Crystal & Symmetry & System & Theory & Result \\
\hline
ordered Ta0.5Nb0.5Tc & Fm-3m & (210) slab & DFT-r2SCAN & surface energy 3.36 J/m² \\
Co3Mn2Si & P6_3/mmc & double counting: fixed, bands: r2scan, kelvin: 600 & r2SCAN+DMFT at 600 K with a fixed double counting & magnetic ions' share of the states at the poorer edge of the gap by DMFT, taken as 0 if there is no gap or a wide band sets it 0.00 %; mean lasting moment of the Mn atoms by DMFT 3.29 μB \\
CoFeB & Fmmm & (021) slab & DFT-r2SCAN & work function 4.58 eV \\
SeOF2 & Pca2_1 & - & DFT-HSE06 & calculated least direct gap 5.50 eV \\